Mg4ZnO5 (space group I4/m)
functional: HSE
N_v*K* (electrons, HSE06): 1
HSE06 electron effective mass along the lightest direction: 0.35 m_e
HSE06 conduction-band effective mass in the heavy-mass direction: 0.36 m_e
assured N_v*K* for electrons (HSE06): 1
assured m*_DOS,e (HSE06): 0.35 m_e

AlNdCaO₄ (space group Cmmm, orthorhombic)
functional: HSE
remark: without spin-orbit coupling
N_v*K* (electrons, HSE06): 1
HSE06 electron effective mass along the lightest direction: 0.46 m_e
HSE06 conduction-band effective mass in the heavy-mass direction: 0.62 m_e
min[E_CB2(k) − E_CB1(k)] for k near the CBM (HSE06): 1.63 eV
assured N_v*K* for electrons (HSE06): 1
assured m*_DOS,e (HSE06): 0.50 m_e